Q: What does WC give for the (101) surface of La4PdNi (P4/mcc) (4.7 Å film)?
A: The electron work function is 1.98 eV.

Task: estimate the r2SCAN result for the (10-10) facet of ScRh4Ga3 (No. 166) (6.2-Å-thick slab).
Answer: electron work function 4.19 eV

Task: estimate the PBEsol result for the (111) surface of Pd2P (Fm-3m) (9.8 Å film).
Answer: electron work function 4.41 eV

Q: What does r2SCAN give for the (11-20) facet of Ru2CoCu (No. 187) (5.2-Å-thick slab)?
A: The electron work function is 4.43 eV.

Q: What does r²SCAN+D3(BJ) give for a sheet of TaMoSe4 (Pmma) (4 layers)?
A: The electron work function is 5.63 eV.

Task: estimate the r2SCAN result for a (110) surface slab of RhPtPd2Ga2 (film thickness ~7 Å, plane indexed on the ordered lattice, In replacing the outermost Ga atoms).
Answer: electron work function 4.50 eV

Task: estimate the r2SCAN result for the (10-11) facet of Au2AgSn4 (No. 166) (7.8-Å-thick slab).
Answer: electron work function 4.23 eV

Q: What does PBEsol give for the (0001) facet of CoAl3 (No. 194) (7.5-Å-thick slab)?
A: The electron work function is 3.64 eV.

Task: estimate the PBEsol result for the (110) surface of Cu5P2 (Ibam) (10.2 Å film).
Answer: electron work function 4.91 eV

Q: What does r2SCAN give for the (001) surface of MgZn2 (C2/c) (4.8 Å film)?
A: The electron work function is 3.96 eV.

Task: estimate the HSE03 result for the (10-10) facet of Zr2TiAl3 (No. 194) (9.3-Å-thick slab).
Answer: electron work function 3.85 eV

Q: What does r2SCAN give for the (101) facet of Hf3Ru2Pd (No. 123) (12.1-Å-thick slab)?
A: The electron work function is 3.66 eV.

Task: estimate the r2SCAN result for the (0001) facet of Au2CuZn4 (No. 166) (6.8-Å-thick slab).
Answer: electron work function 4.01 eV

Task: estimate the LDA result for the (110) facet of WCo2Al (No. 123) (9.6-Å-thick slab).
Answer: electron work function 4.92 eV

Q: What does PBEsol give for the (100) surface of YNiZn3 (P21/m) (12.1 Å film)?
A: The electron work function is 3.51 eV.

Task: estimate the HSE06 result for the (11-20) facet of Co2NiCu (No. 160) (4.9-Å-thick slab).
Answer: electron work function 4.21 eV